Simulation summary

* H-terminated Si0.5Ge0.5(100)-(2×1) (one H per dimer atom), C atom (in C5H9O2; bonded to 3 H and C; one of 2 alike) of reacted acetylacetone (enol) (turned into C5H9O2 (with H from the slab, on Si)), θ = 0.82 nm⁻²: HSE06 ΔSCF on r2SCAN+rVV10 geometries (remark: not checked against measurements; one random arrangement of the alloy; other products may be lower) C 1s binding energy shift relative to C bonded to 3 H and C in gas-phase Hacac (1.49 Å from its heavy neighbor) -2.01 eV
* perovskite LaAlO3, stress-free, space group Imma, pseudocubic axes a ≤ b ≤ c, single domain at 0 K and fixed strain: r2SCAN+rVV10 with PBEsol's Born charges and ε∞ (remark: not checked against measurements; its symmetry isn't settled) relative permittivity εr in the c direction from the D–E chord between ±1 MV/cm 26.4, electric-field-induced polarisation in the c direction at 1 MV/cm 2.25 μC cm⁻², energy storage density at 1 MV/cm along c 1.12 J/cm³
* OH on unpassivated, bare Ni(111), coverage 1.20 × 10¹⁴ cm⁻², molecular state: rev-vdW-DF2 shortest O-Ni bond length between adsorbate and surface 1.96 angstrom
* O vacancy with 2 neighboring O replaced by 2 N, near the a-Al2O3/a-InGaZnO4 interface, 0.6 Å into the a-Al2O3 from interface 1: HSE06 (remark: one site in one model) net spin moment, q = +3 1 μB, Hirshfeld spin population of the most spin-polarized atom, N, charge state +3 0.79 μB
* bare TiSi2 (001) substrate (C54 phase), surface Ti atom (bonded to 8 Si, and to Cl and Mo of the adsorbate; 0.1 Å above the adsorbate-free surface's top heavy atom) beside reacted MoO2Cl2 (split into ClMoO2 (on Si and Ti) and Cl (on Ti)), θ = 0.64 nm⁻²: r2SCAN on r2SCAN+rVV10 geometries (remark: the thin slab distorts; the surface is metastable, as it has a lower form; other products may be lower) ground-state q_Bader(Ti) 1.33 e, Bader charge of Ti with the core hole (hole charge included) 0.93 e
* a-SiO2 (4.1 OH/nm²), reaction O-H* + Hf(NMe2)4 → O-Hf(NMe2)3* + HNMe2 (Hf(NMe2)4 = tetrakis(dimethylamido)hafnium) at a full inhibitor layer of trimethoxy(propyl)silane (bound by Si(nPr)(OMe)3 + H* → SiC5H13O2* + CH4O; 2.8 per nm²), less one molecule per cell,, 1.45 nm² surface unit cell: rev-vdW-DF2//r2SCAN+rVV10 (remark: not checked against measurements; one patch of a glass that a learned potential made; the slab has a lower form) transition-state energy relative to the separated reactants -0.68 eV, ETS − EIS, with the adsorbed state as initial state (IS) 0.07 eV, adsorbed-product state energy with respect to the isolated reactants -1.49 eV, ΔEr for non-interacting reactants going to non-interacting products -0.91 eV
* C2H4* → CH2CH* + H* on the Al-terminated Al3Ti(110) surface: RPBE//rev-vdW-DF2 apparent activation energy relative to the gas-phase reactant 1.01 eV
* pentatungsten trisilicide (space group I4/mcm), 0.2 atomic percent excess tungsten: PBEsol + transition-state theory with r2SCAN vibrations (remark: the same calculation in r2SCAN missed its lab check on diffusion in compounds; leaves out a mechanism that could be faster; a lower path may exist) Ea of Si net-transport diffusivity (not tracer) at 300 °C, ⊥ c 5.81 eV, log10 D of Si (D in cm²/s, net transport, not tracer) at 100 °C, perpendicular to the c axis -81.1, log10 D of Si (D in cm²/s, net transport, not tracer) at 300 °C, perpendicular to the c axis -53.7, log10 D of Si (D in cm²/s, net transport, not tracer) at 400 °C, perpendicular to the c axis -46.1
* wurtzite gallium nitride (space group P6_3mc), Zn substituting for Ga, charge -1, atom: N with 3 Ga at 1.91 to 1.92 Å and 1 Zn at 2.02 Å, 2.0 Å from the defect: r2SCAN ΔSCF (remark: such values missed their lab check) N 1s BE shift vs. pristine crystal -0.87 eV, initial-state component of the nitrogen 1s XPS chemical shift, referenced to the defect-free host -0.87 eV, final-state term of the N 1s CLS (referenced to the defect-free bulk) 0.00 eV
* isolated system of one neutral vanadium atom and one neutral platinum atom, head-on impact, CM-frame energies, lowest electronic state obtained: scalar-relativistic PBE0 (remark: not checked against measurements; lacks spin-orbit coupling, which matters here) distance of closest approach at 1 eV 1.670 angstrom, distance of closest approach at 3 eV 1.608 angstrom, distance of closest approach at 10 eV 1.475 angstrom, distance of closest approach at 30 eV 1.299 angstrom, distance of closest approach at 100 eV 1.071 angstrom
* a-In-Ga-O (cation ratio In:Ga = 1:1), O atom (bonded to 1 In and 2 Ga; to 2 In and 2 Ga without the defect; 3.60 Å from the defect) at interstitial H (charge -1; as a hydroxyl; nearest metals Ga at 2.4 Å, In at 2.6 Å, In at 2.7 Å, Ga at 2.8 Å and Ga at 2.9 Å): HSE06 on r2SCAN geometries (remark: such values missed their lab check; a learned potential made the glass; the structure isn't a minimum in HSE06; metals trap two of the electrons, and in HSE06 such forms are almost never as stable as charge +1; includes a lasting rearrangement of the glass) ¹⁷O C_Q 5.23 MHz
* β-silicon nitride (space group P6_3/m), C–H defect pair (C_Si–H_i), charge +1, C1 symmetry, atom: the defect's H, with 1 N as neighbours: r²SCAN d(H···N) to the closest acceptor that N–H points towards 2.08 angstrom, R(N···N) to the nearest acceptor faced by the N–H group 2.82 angstrom, donor–hydrogen–acceptor angle for N–H and the nearest acceptor it faces (N) 130 degrees
* free-standing phosphorene monolayer with B at one P site: rev-vdW-DF2 (remark: not checked against measurements) formation energy when neutral (from α-B and black P) 0.70 eV, formation energy when neutral (with P from the monolayer itself and the rest from the elements) 0.80 eV
* Si3Ge (P-4m2) with Al on 2.08% of the Si sites (7.5×10²⁰ cm⁻³), ordered alloy, periodic array of neutral dopants, site beside 2 Si and 2 Ge, at the undoped r2SCAN lattice, site symmetry mm2, no spin-orbit coupling: r²SCAN (remark: not checked against measurements; another form is close in energy, and other methods may prefer it) dopant scattering strength for holes 0.32 eV from the band edge at scattering vector 0.57 Å⁻¹, as rms matrix element times cell volume 80 eV Å³
* organosilicate glass (SiCOH) with CH2 as a quarter of its bridges (modelled as Si32C16O48H32), reaction Si-O + HBr → Si-Br + H-O of one molecule with one Si-O bond, at one 1.62 Å bond picked as typical, with the attacked Si bonded to 4 O, and the leaving O to 2 Si at an angle of 144° to the bond: r2SCAN+rVV10 (remark: the glass is a bond-switching model; the attacked bond doesn't fully break) ZPE of the transition state minus that of the free gas and the empty glass 0.12 eV, ΔZPE of reaction (vs. free molecule + bare glass) 0.15 eV
* silicon carbide (space group P6_3mc), 4H, equibiaxial tensile strain in the (10-10) plane, out-of-plane stress relaxed: r²SCAN average biaxial true stress at 0.8% equibiaxial strain 4.49 GPa, average biaxial true stress at 2% equibiaxial strain 10.8 GPa, average biaxial true stress at 4% equibiaxial strain 20.0 GPa, average biaxial true stress at 6% equibiaxial strain 27.6 GPa, average biaxial true stress at 8% equibiaxial strain 33.9 GPa, average biaxial true stress at 10% equibiaxial strain 38.7 GPa
* gas-phase dissociative electron attachment e⁻ + Mo(PhEt)(CO)2 → Mo(CO)2⁻ + PhEt, PhEt: ethylbenzene: B2GP-PLYP-D3(BJ)//ωB97X-D3(BJ) (remark: not checked against measurements) 0 K thermochemical threshold energy 2.08 eV
* H at an interstitial site in amorphous In-Ga-Zn oxide (In:Ga:Zn = 1:3:6 at. ratio), 154-atom supercell, sample 8: r²SCAN (remark: a learned potential made the glass; not checked against measurements; the RPA puts such levels lower in energy) +1/-1 charge-state transition level measured downward from the CBM (each charge at its preferred site, non-hydride configurations excluded at -1) -0.85 eV, (+1/-1) charge transition level below the conduction band minimum, between the most stable site of each charge state -0.80 eV
* gaseous SiClBr2, name: dibromochlorosilyl radical: PBE0-D3(BJ)//ωB97X-D3(BJ) adiabatic IP 7.76 eV
* Co/Si-terminated CoSi2(110) with adsorbed cyclo-CH(SiCl3)CHCHCHCH: rev-vdW-DF2 (remark: this method missed its lab check) adsorption energy ΔE_ads (exothermic negative) -1.56 eV, E_form using HCl, SiH4, CH4 and H2 gases as references 1.88 eV
* amorphous In-Zn oxide (In:Zn = 2:1), In atom (bonded to 6 O; 2.75 Å from the defect) at interstitial H (charge +1; as a hydroxyl; nearest metals Zn at 2.3 Å, In at 2.6 Å, In at 2.7 Å, In at 2.8 Å and In at 2.8 Å): HSE06 on r2SCAN geometries (remark: such values missed their lab check, which had only other elements; a learned potential made the glass) C_Q(¹¹⁵In) -218 MHz
* SiH4 adsorbed on the Co/Si-terminated CoSi(100) surface: detailed balance with unit sticking on optB88-vdW//rev-vdW-DF2 (remark: the same calculation in rev-vdW-DF2 missed its lab check on binding energies) log₁₀ of the desorption rate coefficient in s⁻¹ at 200 °C 6.0, log₁₀ of the desorption rate coefficient in s⁻¹ at 300 °C 7.7, log₁₀ of the desorption rate coefficient in s⁻¹ at 400 °C 8.9
* Si(100)-(2×1), with one H on each dimer atom, etch step (*Si)2(*SiH)SiF + HF(g) + NH3(g) → (*Si)2SiF2 + *SiH2 + NH3(g) (HF breaking the Si-Si dimer bond, with NH3 as the proton's relay), 1.18 nm² cell: r2SCAN+rVV10 (remark: this method missed its lab check on barriers; a higher saddle may lie on the way; the saddle covers only a later part of the step; the saddle covers only part of the step) reverse activation barrier relative to the adsorbed products 1.21 eV
* Sc(CH3CH(CH2)CH3)Cl2* + H* → ScCl2* + CH3CH(CH3)CH3* on the Al/Sc-terminated Al3Sc(111) surface: harmonic transition-state theory on rev-vdW-DF2 (remark: this method missed its lab check on barriers; the saddle is only one stage's, and another may be higher; DFT didn't follow the whole path) log10(kf/s⁻¹) at 200 °C, per site at unit coverages 5.3, log10(kf/s⁻¹) at 300 °C, per site at unit coverages 6.6, log10(kf/s⁻¹) at 400 °C, per site at unit coverages 7.6, log10(k_rev/s⁻¹) at 300 °C, per site at unit coverages 6.4